First-principles data

At the N12 level, In2Al2PSb3 (space group P-4m2) shows a formation energy of -0.04 eV atom⁻¹. According to GGA-PBEsol, barium iron tantalate (space group P4/mmm, #123) (under biaxial strain of +0.8% in the (001) plane) (remark: not the ground state) has a volume of 13.2 A^3/atom.